Simulation summary

1. monoclinic Pd2Pt7AuAg (Cm, #8): r2SCAN meta-GGA minimum distance from Pt to its nearest neighbors 2.742 angstrom, maximum distance from Pt to its first-shell neighbors 2.957 angstrom
2. monoclinic Pt3Se4Te2 (Cm, #8): r2SCAN+D3(BJ) minimum distance from Pt to its nearest neighbors 2.507 angstrom, maximum distance from Pt to its first-shell neighbors 2.647 angstrom
3. Hf3PtS2Se6 (P2/m): HSE06+D3 minimum distance from Pt to its nearest neighbors 2.414 angstrom, maximum distance from Pt to its first-shell neighbors 2.555 angstrom
4. TiSn2PtS8 (Cm): r2SCAN+rVV10 minimum distance from Pt to its nearest neighbors 2.397 angstrom, maximum distance from Pt to its first-shell neighbors 2.399 angstrom